DFT results

compound & space group & method & real part ε1 of the complex permittivity for 633 nm light & imaginary permittivity ε″ at 633 nm \\
\hline
LaIrGe & P2₁3 & DFT (r2SCAN) & 3.9 & 20 \\
ScNb₂B₄ & Immm & DFT (r2SCAN) & 7.4 & 18 \\
Cs₃PbBi₂ & Ibam & r²SCAN+rVV10 & 10 & 8.0 \\
AgGa₇ & Fm3̄m & DFT (r2SCAN) & -55 & 23 \\
CaPd2Ga2 & P4/nmm & DFT (r2SCAN) & -16 & 12 \\
TaPd₄Pt & C2/m & DFT (r2SCAN) & 3.3 & 27 \\
YSnBi & Cmcm & r²SCAN+rVV10 & -2.0 & 17 \\
Ag₃Sn & Pm3̄m & DFT (r2SCAN) & -14 & 7.3 \\
Y₃Pt₄Ge₄ & Immm & DFT (r2SCAN) & 13 & 20 \\
Sc₃PtZn₃Si₂ & P6̄2m & DFT (r2SCAN) & 5.6 & 21 \\
Mg₅Ag₅Zn₂ & R3̄m & DFT (r2SCAN) & -11 & 10 \\
YRhAu2 & I4/mmm & DFT (r2SCAN) & 0.51 & 25 \\
Sc₆PtAu₅ & Immm & DFT (r2SCAN) & -3.9 & 5.4 \\
BaCuSi & P2₁3 & DFT (r2SCAN) & 8.6 & 16 \\
CaHfCu₄Al₂ & P6̄m2 & DFT (r2SCAN) & 0.52 & 17 \\
HfRuIn₅ & P4/mmm & DFT (r2SCAN) & 2.8 & 16 \\
TmTiGe & P4/nmm & DFT (r2SCAN) & 12 & 16 \\
Zr2Ir2Zn & Immm & DFT (r2SCAN) & 0.34 & 14 \\
bcc molybdenum & - & DFT (r2SCAN) & 3.9 & 33 \\
ZrTaCr & Imma & DFT (r2SCAN) & -3.6 & 31 \\
NbCoRhIn & F-43m & DFT (r2SCAN) & 23 & 31 \\
ThRhAl & P-62m & DFT (r2SCAN) & -2.7 & 19 \\
La₃Cu₉In₂ & Immm & DFT (r2SCAN) & -8.2 & 17 \\
SrCa₃Rh & Pm3̄m & DFT (r2SCAN) & -4.6 & 9.5 \\
La₂Mg₂Ru & I4/mmm & DFT (r2SCAN) & -6.7 & 22 \\
Fe₅Co₃ & Cmmm & DFT (r2SCAN) & -0.82 & 19 \\
TaVMo₂ & Pmma & DFT (r2SCAN) & -0.80 & 23 \\
Hf2MnAu & P4/mmm & DFT (r2SCAN) & -4.0 & 13 \\
Ca₅LaTl₆ & Cmmm & DFT (r2SCAN) & -9.0 & 11 \\
HfCuSiAs & P4/nmm & DFT (r2SCAN) & 9.8 & 16 \\
B2 NiAl & Pm-3m & DFT (r2SCAN) & 1.7 & 6.2 \\
CaIrGa₅ & P4/mmm & DFT (r2SCAN) & -8.4 & 27 \\